## hexagonal CuMg₄As₃ [P6̄m2, #187]
MACE-MPA-0 (machine-learned potential) results
frequency of the lowest Γ-point optical mode (negative values denote imaginary frequencies): -147.9 cm-1